DFT results

Calculations on B at the Ge position (next to 2 S and 4 Se) in Ge2SSe7Sn2 (Pm) (1 in every 4 substituted) with rVV10 yield a substitutional energy of 0.12 eV.

Calculations on Br substituting for Se (next to 3 Sn) in TaSn3S4Se4 (P2/m) (1 in 8) with DFT-r2SCAN (remark: doubtful: it includes the strain energy of another functional's geometry) yield a substitutional energy of -0.19 eV.

With BLYP, we obtain for W at the vanadium position (site 1 of 2) in CaSb4V3 (Fmmm) (1 in every 12 substituted) (remark: doubtful: it includes the strain energy of another functional's geometry) a substitutional energy of 1.16 eV.

With optB88-vdW, we obtain for O at the N position (next to 2 W and 3 Zr) in N2WZr (P-6m2) (1 in every 16 substituted) (remark: doubtful: it includes the strain energy of another functional's geometry) a substitutional energy of -1.06 eV.

With DFT-r2SCAN, we obtain for Sn at the Be position in B3 BeSe (1 in every 16 substituted) a substitutional energy of 3.75 eV.

Calculations on Zr substituting for Hf (site 1 of 2) in MgHf4Se8 (R-3m) (1 in 8) with optPBE-vdW (remark: doubtful: it includes the strain energy of another functional's geometry) yield a substitutional energy of -0.32 eV.

Calculations on I at the Se position (site 2 of 2) in Pt3Se4 (R-3m) (1 in every 16 substituted) with DFT-HSE06 (remark: doubtful: it includes the strain energy of another functional's geometry) yield a substitutional energy of 0.38 eV.

Calculations on Sb at the Se position (site 4 of 6) in S4Se6Sn4Zr (P3m1) (1 in every 18 substituted) with rVV10 yield a substitutional energy of 1.37 eV.

With DFT-PBEsol, we obtain for Al at the Cd position (next to 2 S, 1 Se and 1 Te) in Cd6S4SeTe (P1) (1 in every 12 substituted) a substitutional energy of 0.17 eV.

With r²SCAN+rVV10, we obtain for Cr at the Mn position in MnNb3S6 (P6322) (1 in every 4 substituted) (remark: doubtful: it includes the strain energy of another functional's geometry) a substitutional energy of -0.03 eV.

Calculations on Br at the Se position in InNi5Se (P4/mmm) (1 in every 4 substituted) with PET-OMAD-S (machine-learned potential) yield a substitutional energy of 2.04 eV.

With DFT-PBEsol, we obtain for C at the N position (next to 2 Hf, 2 Ti and 2 Zr) in HfN2TiZr2 (Amm2) (1 in every 8 substituted) a substitutional energy of 2.07 eV.